ZrO2 + 3.12 at.% Y + 3.12 at.% V (cation basis), orthorhombic Pbca, antipolar, stress-free, Zr30YVO64 SQS supercell, one configuration | PBEsol (remark: not checked against measurements) | shortest edge of the pseudocubic cell 5.020 Å | middle edge of the pseudocubic cell 5.073 Å | longest edge of the pseudocubic cell 5.246 Å